{"compound": "Ge1 Hf1 O6 Sc2", "space_group": "R3̄, no. 148", "system": "at p = 3 GPa", "method": "r2SCAN+rVV10", "average electron effective mass [mₑ]": 1.30}
{"compound": "high quartz (SiO₂)", "system": "-3.6% [11̄00] uniaxial strain", "method": "DFT-PBEsol", "average electron effective mass [mₑ]": 0.52, "observed": "SiO2 (amorphous): electron mass = 0.5 m_e (film, tunnelling effective mass, thermally grown thin oxide, Fowler-Nordheim tunnelling)"}
{"compound": "Hf2 O8 Ti1 Zr1", "space_group": "Cmm2, no. 35", "system": "-3% [100] uniaxial strain", "method": "MS2", "remark": "doubtful", "average electron effective mass [mₑ]": 1.57}
{"compound": "Cd3 S5 Se1 Zn3", "space_group": "Cm, no. 8", "system": "under biaxial strain of +0.5% in the (001) plane", "method": "DFT-PBEsol", "average electron effective mass [mₑ]": 0.13}
{"compound": "Mg1 O2 Zn1", "space_group": "Cmmm, no. 65", "method": "DFT-PBE", "average electron effective mass [mₑ]": 0.28}
{"compound": "Al1 O2 Rb1", "space_group": "Fd3̄m, no. 227", "system": "under biaxial strain of -1.5% in the (110) plane", "method": "DFT-PBE", "average electron effective mass [mₑ]": 0.39}
{"compound": "O4 Si1 Zr1", "space_group": "C222₁, no. 20", "system": "constrained to the GeSiO₄ lattice", "method": "DFT-PBE", "remark": "doubtful", "average electron effective mass [mₑ]": 1.97}
{"compound": "gamma-Si3N4", "space_group": "Fd-3m", "system": "+0.75% biaxial strain in the (001) plane", "method": "DFT-PBEsol", "average electron effective mass [mₑ]": 0.38, "observed": "Si3N4 (amorphous): electron mass = 0.5 m_e (film, approximate value)"}
{"compound": "perovskite CsCdF₃", "system": "under biaxial strain of -1.6% in the (001) plane", "method": "DFT (LDA)", "average electron effective mass [mₑ]": 0.38}
{"compound": "YInGa2O6", "space_group": "P-3m1", "method": "DFT-PBEsol", "average electron effective mass [mₑ]": 0.29}
{"compound": "Al1 Ga1 Hf1 Mo1 O8", "space_group": "Cm, no. 8", "system": "(010) biaxial strain, ε∥ = +2.4%, ε⊥ = 0", "method": "DFT-PBEsol", "remark": "doubtful", "average electron effective mass [mₑ]": 2.43}
{"compound": "Al1 Nb1 O4", "space_group": "Imm2, no. 44", "system": "under biaxial strain of +2% in the (001) plane", "method": "DFT (LDA)", "remark": "doubtful", "average electron effective mass [mₑ]": 2.82}